Q: What does DD-RSH-CAM with spin-orbit coupling give for Y3BiS6 [P21/m]?
A: The calculated bandgap difference (lowest direct − fundamental, DD-RSH-CAM) is 0.05 eV.

Q: What does DD-RSH-CAM with spin-orbit coupling give for ZnBe2Te3 [Cc]?
A: The calculated bandgap difference (lowest direct − fundamental, DD-RSH-CAM) is 0.55 eV.

Q: What does DD-RSH-CAM with spin-orbit coupling give for Y2OS2 [P21/c]?
A: The calculated bandgap difference (lowest direct − fundamental, DD-RSH-CAM) is 0.10 eV.

Task: estimate the DD-RSH-CAM with spin-orbit coupling result for SbAs3Se6 [P21].
Answer: calculated bandgap difference (lowest direct − fundamental, DD-RSH-CAM) 0.12 eV

Q: What does DD-RSH-CAM with spin-orbit coupling give for wurtzite MgTe [P63mc]?
A: The calculated bandgap difference (lowest direct − fundamental, DD-RSH-CAM) is 0.00 eV.

Task: estimate the DD-RSH-CAM with spin-orbit coupling result for RbZnBr3 [P21].
Answer: calculated bandgap difference (lowest direct − fundamental, DD-RSH-CAM) 0.00 eV

Q: What does DD-RSH-CAM with spin-orbit coupling give for indium(III) chloride [Cmcm]?
A: The calculated bandgap difference (lowest direct − fundamental, DD-RSH-CAM) is 0.03 eV.

Task: estimate the DD-RSH-CAM with spin-orbit coupling result for Sr2Hf7O16 [R-3].
Answer: calculated bandgap difference (lowest direct − fundamental, DD-RSH-CAM) 0.09 eV